{"formula": "CrIr", "sg": "Cmmm", "xc": "DFT (r2SCAN)", "size of the Ir NMR quadrupolar coupling C_Q [MHz]": 158, "position of the highest-frequency peak in the iridium NQR spectrum [MHz]": 83.6}
{"formula": "BaIr4As12", "sg": "Im-3", "xc": "DFT (r2SCAN)", "EFG tensor eigenvalue V_zz for Ir [×10²¹ V/m²]": -1.08, "(V_xx − V_yy)/V_zz at the Ir site": 0.00, "size of the Ir NMR quadrupolar coupling C_Q [MHz]": 21.2, "position of the highest-frequency peak in the iridium NQR spectrum [MHz]": 10.6}
{"formula": "Co2CrGe", "sg": "P4/mmm", "xc": "r2SCAN + SOC", "magnetocrystalline anisotropy constant [MJ/m³]": -0.13, "magneto-crystalline anisotropy energy E_MCA [meV per magnetic atom]": -0.013}
{"formula": "Cu2 Ge1 S2 Se2 Zn1", "sg": "Pmn2₁, orthorhombic", "case": "Cr_Zn", "xc": "DD-RSH-CAM", "acceptor level (0/−) above E_v [eV]": 1.99, "acceptor level (0/−) below E_c [eV]": 0.01}
{"formula": "BaGd2PdO5", "sg": "P4/mbm", "xc": "r2SCAN + SOC", "orbital moment per Gd atom (M ∥ c) [μB]": 0.015, "m_orb(Gd) for M ∥ a [μB]": 0.016}
{"formula": "HfZrFe2", "sg": "Fm-3m", "xc": "r2SCAN + SOC", "orbital moment per Fe atom (M ∥ c) [μB]": 0.019, "m_orb(Fe) for M ∥ a [μB]": 0.016}
{"formula": "Au2 La1 Sb1", "sg": "Pmmn, orthorhombic", "xc": "DFT (r2SCAN)", "EFG tensor eigenvalue V_zz for Au [×10²¹ V/m²]": 17.7, "(V_xx − V_yy)/V_zz at the Au site": 0.53}
{"formula": "Ag1 Fe2 Pd8", "sg": "C2/m, monoclinic", "xc": "r2SCAN + SOC", "Fe orbital magnetic moment (spin quantization axis along b) [μB]": 0.059, "iron orbital moment m_orb for the [0.30 0 1] spin direction [μB]": 0.059}
{"formula": "PdAu2", "sg": "I4/mmm", "case": "197Au Mössbauer spectrum", "xc": "DFT (r2SCAN)", "Au quadrupole splitting [mm/s]": -0.05, "EFG tensor eigenvalue V_zz for Au [×10²¹ V/m²]": -0.47, "(V_xx − V_yy)/V_zz at the Au site": 0.00}
{"formula": "Ba1 Ga4 Pd2 Pt1", "sg": "R3̄m, rhombohedral", "xc": "DFT (r2SCAN)", "EFG tensor eigenvalue V_zz for Pt [×10²¹ V/m²]": -1.74, "(V_xx − V_yy)/V_zz at the Pt site": 0.00}
{"formula": "Ir2 Mg2 Ru1 Sc5", "sg": "P4/mbm, tetragonal", "case": "Mössbauer hyperfine parameters of 193Ir", "xc": "DFT (r2SCAN)", "Ir quadrupole splitting [mm/s]": 1.25, "EFG tensor eigenvalue V_zz for Ir [×10²¹ V/m²]": 7.35, "(V_xx − V_yy)/V_zz at the Ir site": 0.79}
{"formula": "Fe2 Hf1 Sn1", "sg": "Fm3̄m, cubic", "xc": "DFT (r2SCAN)", "Neel temperature [K]": 363, "MFA critical temperature T_c [K]": 584, "paramagnetic Curie–Weiss temperature [K]": -124, "spin wave (SW) bandwidth W_SW [meV]": 530, "spin-wave velocity v_sw (maximum) [km/s]": 71, "minimum magnon velocity v_min [km/s]": 50}
{"formula": "Mn3FeRh2As3", "sg": "Amm2", "xc": "r2SCAN + SOC", "magnetocrystalline anisotropy constant [MJ/m³]": 1.22, "magneto-crystalline anisotropy energy E_MCA [meV per magnetic atom]": 0.25, "magnetocrystalline anisotropy field μ₀H_A [T]": 3.8, "magnetic hardness parameter √(K/(μ₀M_s²))": 1.52, "theoretical maximum energy product [kJ/m³]": 132}
{"formula": "Hg1 Se1 Sn1", "sg": "Cmcm, orthorhombic", "xc": "r2SCAN+rVV10", "EFG tensor eigenvalue V_zz for Hg [×10²¹ V/m²]": -15.8, "(V_xx − V_yy)/V_zz at the Hg site": 0.15, "size of the Hg NMR quadrupolar coupling C_Q [MHz]": 148, "position of the highest-frequency peak in the mercury NQR spectrum [MHz]": 74.2}
{"formula": "Mn1 Rh3 Zn3", "sg": "R3̄m, rhombohedral", "xc": "r2SCAN + SOC", "orbital moment per Mn atom (M ∥ c) [μB]": 0.030, "m_orb(Mn) for M ∥ a [μB]": 0.017}
{"formula": "B1 Ga3 Ge3 H4 Na4 O12", "sg": "P4̄3n, cubic", "case": "T = 300 K", "xc": "DFT (r2SCAN)", "mode-heat-capacity-weighted average anharmonic linewidth as a percentage of frequency": 4.5}
{"formula": "La3CuSiS7", "sg": "P63", "xc": "r2SCAN + SOC", "900 K thermoelectric power (TEP) without doping [μV K⁻¹]": -961}
{"formula": "MgV₂O₆ (magnesium metavanadate)", "sg": "C2/c, monoclinic", "xc": "GW (G0W0@r2SCAN)", "calculated band gap [eV]": 5.0}
{"formula": "Ir3 Mn1 Np2", "sg": "R3̄m, rhombohedral", "xc": "DFT (r2SCAN)", "EFG tensor eigenvalue V_zz for Ir [×10²¹ V/m²]": -23.1, "(V_xx − V_yy)/V_zz at the Ir site": 0.47}
{"formula": "Cu1 Ir1 Mg2", "sg": "P4/mmm, tetragonal", "xc": "DFT (r2SCAN)", "size of the Ir NMR quadrupolar coupling C_Q [MHz]": 138, "position of the highest-frequency peak in the iridium NQR spectrum [MHz]": 68.9}
{"formula": "Ba5ReN5", "sg": "C2/m", "xc": "r2SCAN+rVV10", "E_above_hull [meV atom⁻¹]": 0.0, "crystal binding energy relative to isolated atoms [eV/atom]": 4.87, "mass density [g/cm^3]": 5.54, "energy of formation including the spin-orbit interaction [eV/atom]": -0.943}
{"formula": "Bi6 La1 O20 P4", "sg": "P1̄, triclinic", "xc": "DFT (r2SCAN)", "E_f [eV/atom]": -2.1}
{"formula": "Br6 Hg1 Rb1 Ru1", "sg": "P312, trigonal", "xc": "r2SCAN+rVV10", "(V_xx − V_yy)/V_zz at the Rb site": 0.00, "EFG tensor eigenvalue V_zz for Hg [×10²¹ V/m²]": 7.07, "(V_xx − V_yy)/V_zz at the Hg site": 0.01}
{"formula": "Hg1 La1 Rb1 Te3", "sg": "Cmcm, orthorhombic", "xc": "r2SCAN+rVV10", "(V_xx − V_yy)/V_zz at the Rb site": 0.23, "(V_xx − V_yy)/V_zz at the La site": 0.14}